First-principles data

Compound  Symmetry  System  Method  Remark  Result
Co2Cu2Al  Imm2  (110) surface, 6.2 Å film  DFT-r2SCAN  -  mean density of states in a window of roughly ±0.2 eV centred on E_F 0.562 states/eV per atom; electron spin polarization in an energy window around E_F -46.93 %; largest local magnetic moment (spin contribution) 1.885 Bohr magnetons
strontium disilicide (SrSi2)  #164  (11-20) surface, 7.9-Å-thick slab  DFT-PBE  doubtful: it includes the strain energy of another functional's geometry  surface energy σ 0.56 J/m2